Computed values

[DFT-PBEsol] Si-alloyed polar Pca2₁ HfO2 with Si on 6.25% of cation sites, (111) film at -2% biaxial strain, one quasi-random Hf30Si2O64 cell, uniform polarization reversal with the polar and spacer layers swapping roles (remark: the same calculation in r2SCAN+rVV10 missed its lab check; another path to the same state is lower; real films switch at far lower fields): intrinsic coercive field from the path's steepest slope (forward) = 6.7 MV/cm, intrinsic coercive field from the path's steepest slope (backward) = 6.5 MV/cm
[optB88-vdW on rev-vdW-DF2 geometries] bare Co(0001), ordered monolayer of the phosphonic acid C8H19O3P (R-PO(OH)2 → RPO3H* + ½ H2, R = octyl), 3.81 molecules per nm², 1 per cell (remark: not checked against measurements): reaction energy per molecule (from the uncoated surface and the gas, negative if favourable) = -2.60 eV
[rev-vdW-DF2] SiIN(C(CH3)(NCH3))(CH3)* → SiN(C(CH3)(NCH3))(CH3)* + I* on Si-terminated RhSi(011) (MnP-type, b < a < c): Si-I distance in the transition state (breaking bond) = 3.60 Å, magnitude of the transition state's imaginary frequency (rigid slab) = 110 cm-1, net Bader charge on the adsorbate in the transition state = 0.06 e, zero-point correction to the forward barrier = -0.02 eV
[HSE06 on r²SCAN+rVV10 geometries] ZrO2 + 6.25 at.% Ti (cation basis), orthorhombic Pbca, antipolar, clamped to the polar phase's (111) plane at -1% biaxial strain, in its own lowest orientation, one quasi-random Zr30Ti2O64 cell (remark: not checked against measurements): highest filled level relative to the polar Pca21 film's (aligned at the anions) = -0.11 eV, lowest empty level relative to the polar Pca21 film's (aligned at the anions) = -0.15 eV
[r²SCAN+rVV10//rev-vdW-DF2] *SiH3N(C(CH3)(NCH3))(CH3) → *Me-amd + *SiH3 over Rh(111), Me-amd: N,N'-dimethylacetamidinate (remark: the same calculation in rev-vdW-DF2 missed its lab check; it probably has a faster way to split; only an estimate, as no saddle converged; the slab's lower magnetic state isn't used; a reactant or product has no intact minimum): energy of the transition state relative to the gas-phase reactant = -0.67 eV
[r²SCAN on r²SCAN+rVV10 geometries] clean AlN(10-10), surface Al atom (bonded to 3 N and H; 0.1 Å below the adsorbate-free surface's top heavy atom) beside reacted SiHMe3 (split into C2H7Si (on Al and N) and CH3 (on Al)), coverage 1.08 per nm² (remark: other products may be lower): Bader charge of Al (ground state) = 2.36 e, Bader charge of Al (with the core hole, counting its charge) = 2.58 e
[vdW-DF2] ZrCl4/c-TaN(100), clean surface, distorted, coverage 0.65 per nm², intact (remark: the same calculation in r2SCAN+rVV10 missed its lab check; the clean slab has a lower form in this method; the thin slab distorts; the surface is metastable, as it has a lower form): adsorption energy (negative if bound) = -3.02 eV
[r²SCAN+rVV10] MoOCl4 on hydroxylated monoclinic HfO2(-111) with 2.3 terminal and 2.3 bridging OH per nm², coverage 0.76 per nm², intact (remark: partly dissociated, with a bond stretched by over 18%; a bond of the surface opens): deformation energy of the surface = 2.85 eV, deformation energy of the adsorbate = 2.61 eV, interaction energy of the deformed adsorbate and surface = -8.05 eV, nonlocal dispersion term of the adsorption energy = -0.63 eV, zero-point energy change on adsorption = 0.03 eV, highest harmonic wavenumber of the adsorbate = 1007 cm-1
[ωB97M-V//ωB97X-D3(BJ)] gaseous Sn(NH2)⁻, anion of: amidotin: ground-state spin multiplicity = 3
[RPBE//r²SCAN+rVV10] otherwise H-covered Si(001)-2×1 with rebonded SB steps, reaction PH2C(CH3)3(g) → PHC(CH3)3* + H* (dissociative adsorption) at two neighbouring rebonded atoms at a step's foot (bare Si and bare Si), 4.73 nm² cell (remark: not checked against measurements): adsorption energy before reaction (negative if bound) = -0.75 eV, reaction energy (from the separated reactants to the product) = -1.85 eV
[r²SCAN-D4//ωB97X-D3(BJ)] the gas-phase dissociative electron attachment e⁻ + CuCl(vtms) → Cu(vtms)⁻ (as loosely held pieces) + Cl, vtms: vinyltrimethylsilane (remark: not checked against measurements): thermochemical threshold energy at 0 K = 4.46 eV
[ωB97M-V//PBE0-D3(BJ)] gas-phase reaction ZrBr3 → ZrBr2 + Br (remark: not checked against measurements; a ground state's spin is unsure): bond dissociation enthalpy at 298 K = 433.0 kJ/mol, Gibbs energy of reaction at 298 K and 1 bar = 392 kJ/mol, Gibbs energy of reaction at 500 K and 1 bar = 363 kJ/mol, Gibbs energy of reaction at 700 K and 1 bar = 334 kJ/mol
[r²SCAN+rVV10//rev-vdW-DF2] the reaction SiOC(CH3)(CHC(CH3)(O))* → acac* + Si* on Mo(110), acac: acetylacetonate (remark: the same calculation in rev-vdW-DF2 missed its lab check; the saddle has no imaginary mode on a rigid slab): activation barrier from the adsorbed reactant = 0.02 eV
[r²SCAN on r²SCAN+rVV10 geometries] bare amorphous InGaZnO4, surface In atom (bonded to 3 O, and to C of the adsorbate; 0.5 Å below the adsorbate-free surface's top heavy atom) beside reacted (3-dimethylaminopropyl)dimethylindium (split into C6H15InN (on O) and CH3 (on In)), coverage 0.86 per nm² (remark: one small patch, and a learned potential made the glass; other products may be lower): Bader charge of In (ground state) = 1.65 e, Bader charge of In (with the core hole, counting its charge) = 2.07 e
[ωB97M-V/SMD//B3LYP-D4] intermediate in the aqueous cleavage of the Si-N bond of Si(OH)3-N(SiH3)2 (a cluster model of silicon nitride) by HF with H3O⁺, 3 further explicit waters, etchant at 1 mol/L, its parts already together, associative path; at this point: adduct: Si-N Wiberg bond order (bond to the leaving group) = 0.39, intrinsic atomic orbital charge on the central Si = 1.91 e, intrinsic atomic orbital charge on the leaving N = -1.09 e, Si-F Wiberg bond order (new bond) = 0.53
[harmonic transition-state theory on RPBE//rev-vdW-DF2] reaction Si3H8* → SiH3SiH2* + SiH3* on Si-terminated tetragonal MoSi2(112) precovered with 12.1 O per nm², 1.24 nm² cell (remark: the layer has a lower arrangement that the search missed; the surface itself rearranges; may include a further rebuilding of the surface; a lower path, on which other bonds change too, may exist; only an estimate, as no saddle converged): log10 of the reaction probability per collision from the gas (300 °C, if the layer doesn't block it) = -20.7
[DFT-PBEsol] Mg-substituted Pbca HfO2 (antipolar orthorhombic), Mg/(all cations) = 3.12%, compensating O vacancy site fraction = 1.56%, clamped to the polar phase's (001) plane at 0% biaxial strain, in its own lowest orientation, one quasi-random Hf31MgO63 cell (remark: not checked against measurements): calculated band gap (counting any defect levels) = 3.9 eV
[PBE0-D3(BJ)//ωB97X-D3(BJ)] gas-phase ion-pair formation e⁻ + StBu → tBu⁺ + S⁻ + e⁻, parent molecule: tert-butanethiyl radical (remark: not checked against measurements): thermochemical threshold energy at 0 K = 7.57 eV
[DD-r²SCAN] low quartz (SiO2), N interstitial (N_i), in its lowest form at each charge (remark: not checked against measurements): lowest principal value of the elastic dipole (positive if it expands the crystal) (charge +1, Fermi level at the valence band top) = -0.3 eV, middle principal value of the elastic dipole (positive if it expands the crystal) (charge +1, Fermi level at the valence band top) = 2.3 eV, highest principal value of the elastic dipole (positive if it expands the crystal) (charge +1, Fermi level at the valence band top) = 3.8 eV
[harmonic transition-state theory on r²SCAN+rVV10//rev-vdW-DF2] Mo(CO)4* → Mo(CO)3* + CO* on Si-terminated Mo5Si3(110) (remark: the same calculation in rev-vdW-DF2 missed its lab check on barriers): log10 of the forward rate constant in s⁻¹ (200 °C) = 11.7, log10 of the forward rate constant in s⁻¹ (300 °C) = 11.9, log10 of the forward rate constant in s⁻¹ (400 °C) = 12.0, log10 of the backward rate constant in s⁻¹ (300 °C, per site at unit coverages) = 7.9
[DD-PBE0 on HSE06 geometries] alpha-Al2O3 [R-3c], C on Al's site next to a vacancy of Al, charge 0, spin 1, about C1 symmetry, nucleus: Al with 6 O at 1.84 to 1.98 Å, 1.87 Å from the atom with the most spin (remark: the ground state is unsure): quadrupole coupling eQVzz/h of ²⁷Al = -2.99 MHz, net spin on the atom (in its Voronoi cell) = -0.008 electrons
[rev-vdW-DF2] elementary step SiCl3F* → SiCl2F* + Cl* at the Co/Si-terminated (100) surface of CoSi (remark: not checked against measurements): reaction energy (each species adsorbed separately) = -1.16 eV
[PBEsol (partly with r²SCAN force constants) + T-matrix and Boltzmann transport] diamond-cubic Ge, Be substitutional (Be_Ge), charge -2, no free-carrier scattering, 1e20 defects/cm³ (remark: the same calculation in r2SCAN missed its lab check on dopants that give free carriers; from a small supercell, whose images affect the defect strongly; the host's gap nearly or wholly closes in this functional): reduction of the lattice thermal conductivity at 300 K = 21 %, added thermal resistivity at 300 K = 5.2 m K/kW
[HSE06 on r²SCAN+rVV10 geometries] Al-doped rutile TiO2 with 2 Al replacing Ti and 1 O vacancy per 8 formula units, lowest arrangement found, (110) film strained 50% of the way to the lattice of MoO2, space group Cm (remark: not checked against measurements): calculated band gap = 3.8 eV